DFT results

1. aluminum zinc phosphide (Al₃Zn₅P₄) [Cm]: r2SCAN energy of formation 0.2 eV/atom
2. TaWIr10 [C2/m]: r2SCAN energy of formation -0.3 eV/atom
3. intermetallic CuTaSn [P6₃/mmc]: r2SCAN energy of formation 0.2 eV/atom
4. beryllium magnesium cadmium selenide (Be₃Mg₂CdSe₆) [C2]: LDA energy of formation -0.8 eV/atom